Compound; Symmetry; Case; Functional; Result; measured
anatase-type ZrO2; I41/amd; (102)-oriented surface; r²SCAN; surface energy 1.22 J/m²; ZrO2 (monoclinic, P21/c): mean surface energy 3.4 J/m² (surface enthalpy, anhydrous surface, averaged over facets, calorimetry on nanoparticles)
Y2LiO3; Immm; -; r²SCAN; "shear modulus 100 GPa; Young's modulus 248 GPa"; -
Nb4Li2O11; R3c; -; HSE; "electronic permittivity 4.81; lowest optical vibration at Γ 32 cm⁻¹; highest vibration at Γ, with the longitudinal shift 913 cm⁻¹"; -
GaVO4; C2/m; -; r2SCAN+U, of the electrons alone, at long wavelengths; "birefringence 0.347; refractive index 2.254"; -
Sc2TaC2N; P-3m1; -; r²SCAN; volume 11.6 Å³ per atom; -
IrPS; Pmn21; temperature: 300; Boltzmann equation in the hybrid HSE06; "mean lattice thermal conductivity at 300 K by the Boltzmann equation in HSE06 73.54 W/(m K); lattice thermal conductivity in its worst direction at 300 K by the Boltzmann equation in HSE06 53.26 W/(m K); ratio of the best direction's lattice thermal conductivity to the worst's at 300 K by the Boltzmann equation in HSE06 1.84; mean width of the phonons, as a share of their frequency, at 300 K by the Boltzmann equation in HSE06 0.19 %; share of the lattice thermal conductivity that is tunnelling between modes at 300 K by the Boltzmann equation in HSE06 0.04 %"; -
Be2LiNOF6; P3121; -; r2SCAN+D3; net moment 0.00 μB per atom; -
Fe2ScSmLi2H12; I-42d; -; r²SCAN; volume 7.8 Å³ per atom; -
Ti2YSrO6; Pmn21; double counting: following, bands: r2scan, kelvin: 600, wavelength: 5000; r2SCAN+DMFT at 600 K with no U on the anions; "paramagnet's gap in DMFT's optics 0.0 eV; reflectance at 5000 nm by DMFT 88 %; absorption coefficient at 5000 nm by DMFT 20.5 per μm; weight of the conductivity under 0.5 eV by DMFT, as a share of the bands' 73 %; solar absorptance of a flat surface by DMFT 82 %; daylight transmittance of a metal's 10 nm film by DMFT 92 %"; -
β-CuSCN; R3m; -; r2SCAN with the gap of HSE06, with independent particles; "highest principal long-wave refractive index 2.41; energy of the single oscillator that stands for its dispersion 6.3 eV"; -
VThO3; Pnma; -; HSE06, on the structure from r2SCAN+U; electronic permittivity 5.10; -
MoKOCl5; C2/m; (001)-oriented surface; r2SCAN+rVV10; ionization potential 7.44 eV; -